First-principles data

| compound | space group | case | method | result |
|---|---|---|---|---|
| Ga2BiSb | P4mm | - | PBEsol | near-Fermi-level density of states (DOS, window half-width ≈ 0.4 eV) 0.331 states/eV per atom; excess enthalpy over a mechanical mixture of P4/nmm GaBi and P4/nmm GaSb 1.198 meV per atom |
| MnP-type NiSi | Pnma | (001) surface, 11.3 Å film | r2SCAN+rVV10 | near-Fermi-level density of states (DOS, window half-width ≈ 0.2 eV) 0.380 states/eV per atom |
| wurtzite AlAs | P63mc | neutral As-on-Al antisite, 36-atom cell | r²SCAN | average outward breathing displacement of the defect's nearest neighbours 0.137 Å; maximum atomic displacement in the host lattice 0.140 Å |
| WMoSeS3 | P3m1 | - | PBE+D3(BJ) | incompressibility 63 GPa |